monoclinic ZrO2 (space group P21/c), interstitial Zr, charge -1, spin 1/2, about C1 symmetry, nucleus: Zr with 6 O at 2.13 to 2.48 Å and 2 Zr at 2.63 to 2.67 Å, part of the defect, 2.67 Å from the atom with the most spin by HSE (remark: hardly checked against measurements for such a metal; the orbital term is left out, and may be large; the isotropic part lacks core polarization) → ⁹¹Zr dipolar hyperfine term T (A∥ = a_iso + 2T) -27.8 MHz
HfZrO4 (space group Pc, #7), N at the O position next to a vacant O site, polar orthorhombic phase, Hf and Zr in alternate (001) planes, charge 0, spin 1/2, on the O site with 1 Hf and 2 Zr at a mean 2.11 Å and the O site with 2 Hf and 2 Zr at a mean 2.19 Å, about C1 symmetry, nucleus: Zr with 5 O at 2.04 to 2.26 Å and 1 N at 2.07 Å, 3.93 Å from the atom with the most spin by HSE (remark: the isotropic part lacks core polarization) → ⁹¹Zr dipolar hyperfine term T (A∥ = a_iso + 2T) -6.52 MHz
ZrSiO4 (space group I41/amd), vacancy of Si, charge -3, spin 1/2, about Cs symmetry, nucleus: Zr with 8 O at 2.06 to 2.27 Å, 2.06 Å from the atom with the most spin by r2SCAN on HSE06 geometries (remark: this charge is never the stable one; the isotropic part lacks core polarization; in a test radical the isotropic part was over 25% off the all-electron value) → ⁹¹Zr dipolar hyperfine term T (A∥ = a_iso + 2T) -2.88 MHz